DFT results

splitting of surface-bound Si3H8 into surface-bound SiH3SiH2SiH2 and H on the Co/Si-terminated (100) face of CoSi already carrying 8.5 adsorbed chlorine atoms per square nanometer, slab area 1.17 × 10⁻¹⁴ cm² per cell / RPBE//rev-vdW-DF2 (remark: the surface itself rearranges; the layer rearranges into a higher form than its reference, and a lower one may exist) / reverse activation energy relative to the separately adsorbed products 0.27 eV / E_a,app (from the gas-phase reactant) 2.08 eV
bond scission in Si3H8* to give SiH3SiH2* and SiH3* on Si-terminated TaSi2(10-12) with a pre-existing Br adlayer of 7.9 atoms per nm², slab area 1.53 × 10⁻¹⁴ cm² per cell / rev-vdW-DF2 (remark: this method missed its lab check on clean surfaces' barriers; the surface itself rearranges; an adsorbed state may be short-lived; the layer has a lower arrangement that the search missed; the layer rearranges into a higher form than its reference, and a lower one may exist; may include a further rebuilding of the surface; only an estimate, as no saddle converged) / reverse activation energy relative to the separately adsorbed products 1.16 eV
elementary step WCl6* → WCl5* + Cl* on tetragonal WSi2(112) (Si termination) with CH3 pre-adsorbed at 4.8 per nm², slab area 1.24 × 10⁻¹⁴ cm² per cell / RPBE//rev-vdW-DF2 (remark: an adsorbed state may be short-lived; the barrier may be too high, as the path starts above the reactants' lowest state; the layer rearranges into a higher form than its reference, and a lower one may exist) / reverse activation energy relative to the separately adsorbed products 0.48 eV
elementary step Si2H6* → SiH3SiH2* + H* on the Ni/Si-terminated NiSi(111) surface precovered by 1.9 Me-amd nm⁻², 1.54 nm² cell, Me-amd: N,N'-dimethylacetamidinate / r2SCAN+rVV10//rev-vdW-DF2 (remark: the same calculation in rev-vdW-DF2 missed its lab check on clean surfaces' barriers; the layer rearranges into a higher form than its reference, and a lower one may exist; the search may have missed a lower arrangement of the layer; getting through the layer probably has a higher barrier) / reverse activation energy relative to the separately adsorbed products 1.23 eV / E_a,app (from the gas-phase reactant) -0.44 eV
reaction Al(CH3)3* → Al(CH3)2* + CH3* on Al-terminated RuAl(100) precovered with 3.1 (Cp) per nm², slab area 1.61 × 10⁻¹⁴ cm² per cell / r2SCAN+rVV10//rev-vdW-DF2 (remark: the same calculation in rev-vdW-DF2 missed its lab check on clean surfaces' barriers; an adsorbed state may be short-lived; the barrier may be far too high, as the path may not begin at the reactant's lowest pose) / reverse activation energy relative to the separately adsorbed products 1.62 eV
reaction Si3H8* → SiH3SiH2* + SiH3* on Ni-terminated δ-Ni2Si(100) (axes b < a < c) precovered with 5.7 Cl per nm², slab area 1.05 × 10⁻¹⁴ cm² per cell / optB88-vdW//rev-vdW-DF2 (remark: the same calculation in rev-vdW-DF2 missed its lab check on clean surfaces' barriers; the layer rearranges into a higher form than its reference, and a lower one may exist; an adsorbate has partly split; only an estimate, as no saddle converged) / reverse activation energy relative to the separately adsorbed products 2.23 eV
CH3CH2I(ads) → CH3CHI(ads) + H(ads) on Rh(111) at a CO precoverage of 9.9 nm⁻², slab area 1.01 × 10⁻¹⁴ cm² per cell / optB88-vdW//rev-vdW-DF2 (remark: the same calculation in rev-vdW-DF2 missed its lab check on clean surfaces' barriers; the layer rearranges into a higher form than its reference, and a lower one may exist; an adsorbed state may be short-lived) / reverse activation energy relative to the separately adsorbed products 0.41 eV
SiH2I–I bond-breaking step SiH2I2* → SiH2I* + I* on Si-terminated Mo3Si(110) with 3.7 PF3 nm⁻² preadsorbed, slab area 1.35 × 10⁻¹⁴ cm² per cell / RPBE//rev-vdW-DF2 (remark: the layer rearranges into a higher form than its reference, and a lower one may exist; only an estimate, as no saddle converged) / reverse activation energy relative to the separately adsorbed products 1.00 eV / E_a,app (from the gas-phase reactant) 1.11 eV / change in transition-state energy from the clean surface, with both energies relative to the gas 1.83 eV
SiHCl3* → SiHCl2* + Cl* on Si-terminated IrSi(011) (b < a < c) with 19.1 Ir nm⁻² preadsorbed, slab area 1.57 × 10⁻¹⁴ cm² per cell / rev-vdW-DF2 (remark: this method missed its lab check on clean surfaces' barriers; an adsorbed state may be short-lived; the surface itself rearranges; the saddle is mainly another motion than the bond's breaking) / reverse activation energy relative to the separately adsorbed products 1.77 eV
SiH3SiH2SiH2–H bond-breaking step Si3H8* → SiH3SiH2SiH2* + H* on Si-terminated NiSi2(111) with 1.7 PF3 nm⁻² preadsorbed, slab area 1.15 × 10⁻¹⁴ cm² per cell / RPBE//rev-vdW-DF2 (remark: an adsorbed state may be short-lived; only an estimate, as no saddle converged) / reverse activation energy relative to the separately adsorbed products 1.56 eV
step HCOOH* + O* → HCOO* + OH* on Ru(10-15) with a preadsorbed O coverage of 8.9 nm⁻², slab area 1.35 × 10⁻¹⁴ cm² per cell / optB88-vdW//rev-vdW-DF2 (remark: the same calculation in rev-vdW-DF2 missed its lab check on clean surfaces' barriers; the layer rearranges into a higher form than its reference, and a lower one may exist; the search may have missed a lower arrangement of the layer; the top lies below the separated reactants or products) / reverse activation energy relative to the separately adsorbed products 0.81 eV / change in transition-state energy from the clean surface, with both energies relative to the gas 1.11 eV
dissociation of adsorbed H2 into 2 adsorbed H on Al-terminated Al3Ti(110) precovered with Cl at 11.4 atoms/nm², slab area 1.4 × 10⁻¹⁴ cm² per cell / optB88-vdW//rev-vdW-DF2 (remark: the same calculation in rev-vdW-DF2 missed its lab check on clean surfaces' barriers; the surface itself rearranges; the layer rearranges into a lower form than its reference; an adsorbed state may be short-lived; the layer has a lower arrangement that the search missed; the barrier may be far too high, as the path may not begin at the reactant's lowest pose; may include a further rebuilding of the surface; a lower path may have been missed; DFT didn't follow the whole path) / reverse activation energy relative to the separately adsorbed products 1.37 eV
the reaction Mo(C6H6)* → Mo* + C6H6* on Mo(321) precovered with 16.2 O per nm², 1.11 nm² cell / rev-vdW-DF2 (remark: this method missed its lab check on clean surfaces' barriers; the surface itself rearranges; the layer rearranges into a higher form than its reference, and a lower one may exist; a lower path may have been missed; only an estimate, as no saddle converged; the top lies below the separated reactants or products) / reverse activation energy relative to the separately adsorbed products -0.12 eV
Si2H6* + Cl* → SiH3SiH2* + HCl* on CoSi2(111) (Si termination, precovered with 9.0 Cl per nm²), slab area 1.12 × 10⁻¹⁴ cm² per cell / r2SCAN+rVV10//rev-vdW-DF2 (remark: the same calculation in rev-vdW-DF2 missed its lab check on clean surfaces' barriers; the surface itself rearranges; the layer rearranges into a higher form than its reference, and a lower one may exist; an adsorbed state may be short-lived; the barrier may be too high, as the path starts above the reactants' lowest state; may include a further rebuilding of the surface) / reverse activation energy relative to the separately adsorbed products 2.08 eV
Al(CH3)2Cl* → Al(CH3)2* + Cl* on C-precovered, Al-terminated Al3Ta(110) (8.6 C/nm²), slab area 1.4 × 10⁻¹⁴ cm² per cell / rev-vdW-DF2 (remark: this method missed its lab check on clean surfaces' barriers; the surface itself rearranges; the layer rearranges into a higher form than its reference, and a lower one may exist; the layer rearranges into a lower form than its reference; the layer has a lower arrangement that the search missed; may include a further rebuilding of the surface; further bonds break past the saddle) / reverse activation energy relative to the separately adsorbed products 1.11 eV
CH3CH2OH* → CH2CH2OH* + H* on Ir(111) with 1.9 hfac ligands per nm² preadsorbed, 1.61 nm² cell, hfac: hexafluoroacetylacetonate / RPBE//rev-vdW-DF2 / reverse activation energy relative to the separately adsorbed products 0.25 eV
the reaction Al(CH3)2Cl* → Al(CH3)2* + Cl* on Al/Ni-terminated NiAl(110) precovered with 22.4 Ni per nm², 0.94 nm² cell / rev-vdW-DF2 (remark: this method missed its lab check on clean surfaces' barriers; an adsorbed state may be short-lived; the surface itself rearranges; the layer rearranges into a lower form than its reference; the layer rearranges into a higher form than its reference, and a lower one may exist) / reverse activation energy relative to the separately adsorbed products 0.28 eV
the reaction Si2H6* → SiH3SiH2* + H* on Si-terminated tetragonal MoSi2(112) precovered with 1.8 C6H6 per nm², 1.65 nm² cell / RPBE//rev-vdW-DF2 (remark: an adsorbed state may be short-lived; DFT didn't follow the whole path) / reverse activation energy relative to the separately adsorbed products 1.18 eV
cleavage of adsorbed SiH3Cl to adsorbed SiH3 plus adsorbed Cl on Ru/Si-terminated CsCl-type RuSi(110) precovered to 3.1 PF3 per nm², slab area 0.97 × 10⁻¹⁴ cm² per cell / RPBE//rev-vdW-DF2 (remark: the barrier may be too high, as the path starts above the reactants' lowest state) / reverse activation energy relative to the separately adsorbed products 0.51 eV / E_a,app (from the gas-phase reactant) 0.59 eV / change in transition-state energy from the clean surface, with both energies relative to the gas 0.51 eV